Computed values

tetragonal K<sub>2</sub>SiTe<sub>4</sub>Zn [I-42m, tetragonal]
functional: PET-OMat-S+D3(BJ) (machine-learned potential)
stiffness matrix element C44: 12.17 GPa
highest Γ-point phonon frequency of the simulation cell: 348.6 cm^-1
ν (Hill average): 0.244
polycrystalline longitudinal sound velocity: 2.848 km s⁻¹
polycrystalline shear wave velocity: 1.657 km s⁻¹
Debye temperature from elastic wave velocities: 175.2 K

cubic AuInZn [F-43m, cubic]
functional: SG4
min. optical phonon freq. at Γ (imag. as negative): 121.8 cm^-1

orthorhombic NbTa [Cmme, orthorhombic]
functional: HSEsol
min. optical phonon freq. at Γ (imag. as negative): 66.28 cm^-1

orthorhombic AsGa<sub>3</sub>NP [Imm2, orthorhombic]
functional: r2SCAN
volume per atom: 17.7 Å3/atom

Pd2NiGa [P4/mmm]
functional: r2SCAN
volume per atom: 13.5 Å3/atom

V3ZrS5Te3 [P3m1]
functional: r2SCAN
remark: doubtful: it includes the strain energy of another functional's geometry
E<sub>form</sub>: -0.94 eV atom⁻¹

AgAlSeS [I212121]
functional: PBEsol
volume per atom: 22.3 Å3/atom

trigonal Hg<sub>2</sub>Pb<sub>3</sub>S<sub>6</sub>Zn [P3m1, trigonal]
functional: HSE06
calculated band gap E<sub>g</sub>: 1.28 eV

Sc2Ni2Ge [Immm]
functional: r2SCAN
volume per atom: 15.6 Å3/atom

tetragonal BCuS<sub>2</sub> [I-42d, tetragonal]
functional: r2SCAN
E<sub>form</sub>: -0.47 eV atom⁻¹

trigonal La<sub>2</sub>O<sub>3</sub>Y [P-3m1, trigonal], (0001)-plane biaxial strain: -1.2%
functional: HSE06
remark: without LO-TO splitting
maximum zone-center phonon frequency (no LO-TO splitting): 398 cm^-1

cubic Al<sub>4</sub>NbZr [F-43m, cubic], (001)-plane biaxial strain: +0.5%
functional: LDA
density of states N(E) averaged over approximately E<sub>F</sub> ± 0.2 eV: 0.392 states/eV per atom